Calculated properties

crystal & symmetry & system & method & remark & result \\
\hline
a-Al2O3 with an OH site density of 7.2 sites/nm² & - & reaction [C6H4N3]* + MoO2Cl2 → Cl* + [C6H4N3]MoO2Cl at a full inhibitor layer of benzotriazole (bound by benzotriazole + OH* → C6H4N3* + H2O; 3.6 per nm²), 10 Pa gas pressure, 1.11 nm² cell & transition-state theory on rev-vdW-DF2//r2SCAN+rVV10 & not checked against measurements; from a constrained structure, not a true saddle; one patch of a glass that a learned potential made; the slab has a lower form; the top may be a constrained point on the way into the layer; with estimated vibrations & log10 of the net rate per site in s⁻¹, ignoring competing reactions (250 °C) -18.5; log10 of the net rate per site in s⁻¹, ignoring competing reactions (400 °C) -14.7; log10 of the net rate per site in s⁻¹, ignoring competing reactions (550 °C) -12.2 \\
cleavage of adsorbed CH3C into CH3* and C* at the γ-TiAl(110) surface terminated by Al atoms & - & - & r2SCAN+rVV10//rev-vdW-DF2 & not checked against measurements; the slab's lower magnetic state isn't used & reaction energy (each species adsorbed separately) 0.38 eV \\
hydrogen interstitial in the subsurface region of Al3Ta(110) (Al-terminated) & - & 1.4 H atoms/nm², lowest-energy site within 2.15 Å below the surface & rev-vdW-DF2 & - & vibrational frequency of H in the fixed host (lowest of three modes) 704 cm⁻¹; vibrational frequency of H in the fixed host (middle of three modes) 725 cm⁻¹; vibrational frequency of H in the fixed host (highest of three modes) 1608 cm⁻¹ \\
monoclinic hafnium oxide & - & pair made of a nitrogen dopant on an oxygen site and fluorine at an interstitial site, charge -1, spin 1/2, on the O site with 3 Hf at a mean 2.08 Å, about C1 symmetry, nucleus: N with 3 Hf at 2.10 to 2.15 Å and 1 F at 2.15 Å, part of the defect and with the most spin & DFT-HSE06 & this charge is never the stable one & isotropic ¹⁴N hyperfine coupling a 26.5 MHz; axial ¹⁴N hyperfine coupling b (A∥ = a + 2b) 37.6 MHz; quadrupole coupling eQVzz/h of ¹⁴N 5.40 MHz; field-gradient asymmetry η 0.07; net spin on the atom (in its Voronoi cell) 0.797 electrons; net s spin on the atom (in its PAW sphere) 0.020 electrons \\
TiN & Fm-3m & Ru migration by the interstitial mechanism & DFT-r2SCAN & - & Bader charge of Ru (in the lowest state) 0.16 e; magnetic moment of Ru (in the lowest state) 0.0 μB; relaxation volume (in the lowest state) 23.9 Å³; shortest Ru-N distance (in the lowest state) 1.96 Å; shortest Ru-Ti distance (in the lowest state) 2.05 Å \\
β-Si3N4 & P63/m & interstitial As, charge +2, 1 unpaired electron & HSE06 (partly with r2SCAN force constants) + T-matrix & not checked against measurements; the defect's scattering is probably a little low; a weak resonance can come from the cell's size; leaves out scattering by the defect's spin or reorientation; this method makes the pure crystal's conductivity far too high; rough, as an atom is too loosely held to be harmonic & resonant phonon-scattering frequency 1.7 THz \\
intermediate 2 of the GeCl2(OH)-OGeH3 + HF2⁻ reaction in water (Ge–O scission, cluster model of GeO2) & - & 3 further explicit waters, etchant at 1 mol/L, associative path; at this point: adduct & ωB97M-V/SMD//B3LYP-D4 & - & Ge-O Wiberg bond order (bond to the leaving group) 0.45; intrinsic atomic orbital charge on the central Ge 1.50 e; intrinsic atomic orbital charge on the leaving O -0.78 e \\
zinc-blende gallium phosphide & - & lithium dopant on a gallium site, most stable geometry for each charge state & DFT-HSE06 & not checked against measurements & change in formation energy at a hydrostatic volume change of -1.5% (charge -1, Fermi level at the valence band top) 8 meV; change in formation energy at a hydrostatic volume change of +1.5% (charge -1, Fermi level at the valence band top) -16 meV; change in formation energy at -2% biaxial strain in the (001) plane in the most favourable orientation (charge -1, Fermi level at the valence band top) -131 meV; change in formation energy at +2% biaxial strain in the (001) plane in the most favourable orientation (charge -1, Fermi level at the valence band top) -197 meV; change in formation energy at -1% strain under uniaxial stress along [110] in the most favourable orientation (charge -1, Fermi level at the valence band top) -86 meV; change in formation energy at +1% strain under uniaxial stress along [110] in the most favourable orientation (charge -1, Fermi level at the valence band top) -60 meV \\
Pb_In point defect in suspended monolayer InSe & - & - & DFT-HSE06 & - & most stable charge with Fermi level in mid gap 1 e; highest stable charge 1 e; lowest stable charge -1 e \\
bare Ru(0001) & - & reaction HfI4 → HfI3* + I* at a full inhibitor layer of (dimethylamino)trimethylsilane (bound by SiMe3(NMe2) → SiC5H14N* + ½ H2; 1.9 per nm²), 1.57 nm² cell, gas at 10 Pa & transition-state theory on optB88-vdW//r2SCAN+rVV10 & not checked against measurements; from a constrained structure, not a true saddle; other bonds change too; the inhibitors move aside, over an unknown barrier; the top may be a constrained point on the way into the layer; with estimated vibrations & log10 of the reverse rate constant in s⁻¹ (250 °C) -10.5 \\
surface reaction SiF2(CH3)2_ads → SiF(CH3)2_ads + F_ads on single-crystal W(110) & - & - & r2SCAN+rVV10//rev-vdW-DF2 & the same calculation in rev-vdW-DF2 missed its lab check; DFT didn't follow the whole path & activation barrier from the adsorbed reactant 0.28 eV; energy of the transition state relative to the gas-phase reactant -0.31 eV \\
the reaction BI* + H* → HI* + B* on Mo(321) & - & - & optB88-vdW//rev-vdW-DF2 & not checked against measurements & reaction energy (each species adsorbed separately) 0.99 eV \\